Calculated properties

r²SCAN on HSE06 geometries run on wurtzite aluminium nitride in P63mc, defect pair of a substitutional titanium impurity at the aluminum site and a substitutional lithium impurity at the aluminum site, charge +1, spin 1, about C1 symmetry, nucleus: Al with 4 N at 1.87 to 1.89 Å, 4.61 Å from the atom with the most spin (remark: the ground state is unsure) finished: quadrupole coupling eQVzz/h of ²⁷Al = -3.60 MHz, net spin on the atom (in its Voronoi cell) = -0.003 electrons